Simulation summary

We ran B2GP-PLYP-D3(BJ)//ωB97X-D3(BJ) on the electron-induced cleavage of a free Sc(SH)2 molecule into neutral Sc(SH), the SH⁺ fragment ion and 2 outgoing electrons (remark: not checked against measurements; a ground state's spin is unsure) and found that its thermochemical threshold at 0 K is 14.13 eV.
When the gas-phase dissociation MoCl(CO)5⁺ → Mo(CO)5⁺ + Cl is calculated with ωB97M-V//ωB97X-D3(BJ) (remark: not checked against measurements; far from the other functionals), the energy of dissociation at 0 K is 3.02 eV.
We ran r²SCAN with HSE06 band edges + a hydrogenic model with r²SCAN's band mass on a tantalum substitutional on indium (Ta_{In}) in bixbyite diindium trioxide in Ia-3 (Wyckoff position 24d, 6-fold coordinated by O, mean distance 2.19 Å, chemical potentials at the lowest formation energy: Δμ(Ta) = -3.48 eV, Δμ(In) = -0.02 eV (referenced to the elements)) (remark: not checked against measurements) and found that its charge-state +1 formation energy (EF at the VB maximum) is -2.99 eV and its charge-state 0 formation energy (EF at the VB maximum) is -0.41 eV.
We ran r2SCAN meta-GGA on interstitial C paired with Al substituting for Ru in Ru (elemental ruthenium) in P63/mmc (periodic simulation cell of 96 sites) and found that its Al–C distance in the lowest-energy configuration found is 3.33 angstrom.
When dicobalt hexacarbonyl tert-butylacetylene adsorbed on bare MgO(100) (molecular adsorption, coverage 0.71 nm⁻²) is calculated with ωB97M-V//r²SCAN+rVV10 (remark: not checked against measurements), the electronic adsorption energy ΔE_ads, exothermic negative is -1.03 eV.
We ran transition-state theory on ωB97M-V//r²SCAN+rVV10 on AlCl3 adsorbed on a full inhibitor layer of (dimethylamino)trimethylsilane (bound by SiMe3(NMe2) + H* → SiC3H9* + C2H7N; 0.7 per nm²) on methylated amorphous SiO2 (a model of SiOCH), with 2.8 Si-CH3 and 1.4 OH per nm² (1.45 nm² cell) (remark: not checked against measurements; one patch of a glass that a learned potential made; the slab may have a lower form; with estimated vibrations) and found that its Arrhenius parameter Ea of molecular desorption at 250 °C is 1.20 eV, its lg(k_des/s⁻¹), molecular desorption, T = 150 °C is 3.7, its lg(k_des/s⁻¹), molecular desorption, T = 250 °C is 6.4 and its lg(k_des/s⁻¹), molecular desorption, T = 350 °C is 8.3.
When the solution-phase reaction HF + SiF(OH)(OSiH3)2 → SiH3(OH) + SiF2(OH)(OSiH3) (solvent: water) (1 M in pure H2O, no dissociation, no explicit solvent waters) is calculated with LC-ωPBE-D3(BJ)/SMD//B3LYP-D4 (remark: checked against only a few measurements; the continuum hydrates HF too weakly), the Gibbs free energy of reaction at 25 °C is -18.1 kJ/mol.
We ran r2SCAN meta-GGA on the Al vacancy on Al/Cu-terminated D513 Cu2Al3(11-20) (unreconstructed surface) (remark: not checked against measurements; this ideal face wouldn't be stable in equilibrium) and found that its ΔEf^eff vs. stoichiometric bulk at 300 °C is 0.85 eV.
When the gas-phase reaction W(CO)5(NCMe) → W(CO)5 + MeCN (NCMe: acetonitrile) is calculated with ωB97M-V//PBE0-D3(BJ) (remark: this method missed its lab check), the DH_298 (bond dissociation enthalpy) is 139.1 kJ/mol, the ΔrG (298 K, 1 bar) is 93 kJ/mol, the ΔrG (500 K, 1 bar) is 59 kJ/mol and the ΔrG (700 K, 1 bar) is 25 kJ/mol.
We ran r2SCAN meta-GGA on V_O with NH added, near the amorphous Al2O3/amorphous InGaZnO4 interface (within non-crystalline InGaZnO4, 2.4 Å from interface no. 1) (remark: one site in one model; a nearby site is lower; a lower state of another sort isn't counted; a lower structure may be missing; not checked against measurements) and found that its Eb vs. free NH radical (EF = E_VBM of a-InGaZnO4, positive if bound) is 1.76 eV, its NH binding energy referenced to the isolated radical (Fermi level at the center of the amorphous InGaZnO4 bandgap, positive if favorable) is 3.14 eV and its NH binding energy Eb (vs. free radical, EF at the a-InGaZnO4 CBM, positive = bound) is 4.65 eV.
We ran r²SCAN ΔSCF on r²SCAN+rVV10 geometries on a surface Ti atom (bonded to 6 O; 1.5 Å below the adsorbate-free surface's top heavy atom) beside the adsorbed product of the step O-TiCl3* + H2O → O-TiCl2(OH)* + HCl (earlier: TiCl4 binds at O-H and loses Cl as HCl) on hydroxylated anatase TiO2(001) at a terminal OH coverage of 4.7 nm⁻² (surface concentration Γ = 0.78 nm⁻²) (remark: its lab check passed, but had no case like this; the real surface's full reconstruction is left out; the product may have lower forms; less sure for a transition metal in a compound) and found that its Ti 2p3/2 core-level shift with respect to the substrate line is 0.11 eV, its ΔBE_initial(Ti 2p3/2) vs. substrate peak is 0.00 eV and its ΔBE_final(Ti 2p3/2) vs. substrate peak is 0.11 eV.
We ran RPBE//rev-vdW-DF2 on the reaction 2 Al(CH3)2Cl(g) + 1/3 [CuI]3(g) → Cu(s) + Al(CH3)2I(g) + Al(CH3)Cl2(g) + CH3(g) (remark: this method missed its lab check, putting depositions too far uphill) and found that its reaction energy from total electronic energies is 1.16 eV, its ΔrG at 200 °C, pi = 1 bar for every gas is 0.72 eV, its ΔrG at 300 °C, pi = 1 bar for every gas is 0.64 eV and its ΔrG at 400 °C, pi = 1 bar for every gas is 0.57 eV.
We ran PBE0-D3(BJ)//ωB97X-D3(BJ) on the Cr(CO)5⁺ + CO + 2e⁻ channel in electron ionization of gas-phase Cr(CO)6 (remark: the double hybrid and the other functionals disagree; a ground state's spin is unsure) and found that its thermochemical threshold at 0 K is 9.85 eV.
We ran B2GP-PLYP-D3(BJ)//ωB97X-D3(BJ) on the gas-phase dissociative electron attachment e⁻ + ZrF4(SMe2) → ZrF3(SMe2) + F⁻ (remark: not checked against measurements) and found that its thermochemical threshold at 0 K is 3.39 eV.
When NHNH adsorbed on Rh(111) is calculated with r²SCAN+rVV10//rev-vdW-DF2 (remark: the same calculation in rev-vdW-DF2 missed its lab check on binding energies; the slab's lower magnetic state isn't used), the harmonic Gibbs free energy of adsorption at 10 Pa and 200 °C is -0.99 eV, the harmonic Gibbs free energy of adsorption at 10 Pa and 300 °C is -0.73 eV and the harmonic Gibbs free energy of adsorption at 10 Pa and 400 °C is -0.48 eV.
We ran r²SCAN + a Boltzmann size-effect model on Ta in Im-3m ((001) top surface, current in that plane and perpendicular to [100], single crystal with fully diffuse surfaces) (remark: not checked against measurements) and found that its square-wire resistivity at 295 K and 5 nm linewidth is 23.1 uOhm cm, its square-wire resistivity at 295 K and 10 nm linewidth is 18.3 uOhm cm and its square-wire resistivity at 295 K and 20 nm linewidth is 16.0 uOhm cm.
When the Br-loss channel forming WClBr⁻ in DEA to gaseous WClBr2 is calculated with B2GP-PLYP-D3(BJ)//ωB97X-D3(BJ) (remark: not checked against measurements; a ground state's spin is unsure), the thermochemical threshold at 0 K is 2.07 eV.
When C on Al's site in CuAu-ordered GaAlAs2 in P-4m2 (an ordered alloy) is calculated with HSE06 hybrid DFT (remark: a charge may not be stable; this method missed its lab check), the trap level Et − Ev (+/0) is 1.38 eV, the trap depth Ec − Et (+/0) is 0.47 eV, the trap level Et − Ev (0/−) is 1.49 eV and the trap depth Ec − Et (0/−) is 0.35 eV.
We ran r2SCAN meta-GGA on H_i near the amorphous SiO2/amorphous InGaZnO4 interface, model 2 (site in a-InGaZnO4 at 0.6 Å from interface no. 1, bound to 1 O in the +1 state and to 1 In plus 1 Zn in the -1 state, Fermi energy at the a-InGaZnO4 valence band edge, vs. H2 molecules) (remark: one site in one model; not checked against measurements) and found that its E_f (q = -1) is 2.33 eV.
We ran r²SCAN + transition-state theory with r²SCAN vibrations on Pd2Si (dipalladium silicide) in P-62m (0.2 at.% Si-rich) (remark: this method missed its lab check on diffusion in compounds; the crystal distorts easily, so it may depend on the cell; a lower path may exist) and found that its Ea(Pd, ∥ c, 300 °C) for net transport, non-tracer is 1.43 eV and its c-axis diffusion activation volume of Pd for net transport, not tracer diffusion is 0.79 atomic volumes.
We ran scalar-relativistic CCSD(T) on the isolated neutral C–Tc diatomic system (CM-frame energies, classical scattering off the repulsive wall of the lowest electronic state found) (remark: not checked against measurements) and found that its cross section for momentum transfer at an energy of 100 eV is 2.36 Å², its cross section for momentum transfer at an energy of 300 eV is 1.44 Å², its cross section for momentum transfer at an energy of 1000 eV is 0.682 Å² and its cross section for momentum transfer at an energy of 3000 eV is 0.300 Å².
When the isolated neutral Ti–Sr diatomic system (lowest electronic state found, relative to the separated-atom limit) is calculated with scalar-relativistic PBE0 (remark: not checked against measurements), the V(r = 0.6 Å) is 836.1 eV, the V(r = 0.7 Å) is 511.6 eV, the V(r = 0.8 Å) is 319.0 eV, the V(r = 0.9 Å) is 200.2 eV, the V(r = 1 Å) is 129.5 eV and the V(r = 1.1 Å) is 84.90 eV.
We ran ωB97M-V/C-PCM//B3LYP-D4 with no outer waters on the ligand exchange [Cu(H2O)6]²⁺ + HO2⁻ ⇄ [Cu(HO2)(H2O)4]⁺ + 2 H2O in aqueous medium (ligand, in any protonation state: peroxide) (remark: the same calculation in ωB97M-V/SMD missed its lab check) and found that its base-10 logarithm of the binding constant K at 25 °C is 22.4.
We ran r2SCAN meta-GGA on an O atom (bonded to 3 In and 1 Zn; to 4 In and 1 Zn without the defect; 3.03 Å from the defect) at an O vacancy holding one H (charge -1; as H on metal; the missing O was bonded to 1 In and 3 Zn; nearest metals In at 1.6 Å, In at 1.8 Å, Zn at 2.0 Å, Zn at 3.6 Å and In at 3.9 Å) in a-InGaZnO4 (cooling rate 270 K/ps) (remark: such values missed their lab check; a learned potential made the glass; metals trap two of the electrons, and in HSE06 such forms are almost never as stable as charge +1; includes a lasting rearrangement of the glass) and found that its C_Q (e²qQ/h) of ¹⁷O is 3.95 MHz and its EFG tensor asymmetry is 0.78.
We ran rev-vdW-DF2 on the reaction Mo(PF3)* → Mo* + PF3* on Si-terminated Mo3Si(110) (remark: this method puts whole depositions too far uphill) and found that its energy of reaction with all species adsorbed separately is -0.04 eV.
When an O atom (bonded to H and C, and to Zr of the surface; donating an H bond to O) of intact adsorbed acetylacetone (enol) on hydroxylated m-ZrO2(-111) at a bridging OH coverage of 4.5 nm⁻² (surface concentration Γ = 0.75 nm⁻²) is calculated with PBEsol ΔSCF on r²SCAN+rVV10 geometries (remark: its lab check passed, but had no case like this; at best metastable, as a reacted form is lower; a bond of the surface opens), the O 1s core-electron binding energy (CEBE) from the adsorbate-free substrate's vacuum level on a scale anchored to one measured line is 537.68 eV and the O 1s core-level shift with respect to the substrate line is 2.86 eV.
When a copper interstitial (Cu_{i}) in Ge (germanium) (q = +1, defect density 1×10²⁰ cm⁻³, RTA at 300 K, without phonon-carrier scattering) is calculated with r²SCAN + T-matrix and Boltzmann transport (remark: this method missed its lab check on dopants that give free carriers; rough, as an atom is too loosely held to be harmonic), the frequency below which phonons contribute 50% of κL is 1.3 THz and the Λph at 50% cumulative κph is 420 nm.
When a zinc substitutional on hafnium (Zn_{Hf}) in zircon-type hafnium(IV) silicate (most stable configuration of each charge state) is calculated with DD-r²SCAN (remark: not checked against measurements), the lowest principal value of the defect elastic dipole, q = -2, Fermi energy at the valence-band maximum (expansion positive) is 1.5 eV, the intermediate principal double-force moment of the defect (elastic dipole, positive = expansive), charge -2, Fermi level at the top of the valence band is 1.5 eV and the largest elastic dipole eigenvalue at charge -2, Fermi energy at the valence-band maximum (positive if the lattice expands) is 9.5 eV.
When a free-standing (101) nanofilm (thickness 0.75 nm) of Mo2N (dimolybdenum nitride) in I41/amd (12 atomic layers, Mo termination on both faces, as-cut d12 = 0.94 Å to the mixed Mo/N subsurface layer) is calculated with r2SCAN meta-GGA (remark: not checked against measurements), the energy ΔE above the bulk crystalline phase (T = 0 K) is 0.579 eV/atom and the excess energy normalized by the nominal surface area at 0 K is 2.91 J m-2.
We ran r²SCAN-D4//ωB97X-D3(BJ) on gaseous OsF3⁻ (quintet, anion of: osmium trifluoride) and found that its triplet energy relative to the quintet (without ZPE) is 0.28 eV.
We ran r2SCAN meta-GGA on interstitial H near SiO2 on the (0001) and (000-1) faces of 4H-SiC (1.5 Å into the amorphous SiO2 from interface 2, the C face, (000-1), of 4H-SiC against SiO2, bonded to 2 O at charge +1, bonded to 1 O at charge -1) (remark: one site in one model; a metastable level in HSE06; includes a wider rearrangement of the stack; the H stays a proton, with its electrons on the stack's own atoms; not converged with the cell's size; its depth differs with its charge; the same calculation in HSE06 missed its lab check) and found that its (0/-1) charge transition level above the VBM of 4H-SiC is 0.92 eV.
When a C atom (in C8H8O2Ru; bonded to 2 H and 2 C; one of 2 alike) of the adsorbed product of the step Ru(chd)(CO)3 → Ru(chd)(CO)2* + CO (chd = 1,3-cyclohexadiene) on OH-terminated m-HfO2(-111) (terminal OH: 2.3 nm⁻², bridging OH: 2.3 nm⁻²) (surface concentration Γ = 0.76 nm⁻²) is calculated with r²SCAN ΔSCF on r²SCAN+rVV10 geometries (remark: its lab check passed, but had no case like this; the product may have lower forms), the C 1s core-electron binding energy (CEBE) from the adsorbate-free substrate's vacuum level on a scale anchored to one measured line is 289.73 eV.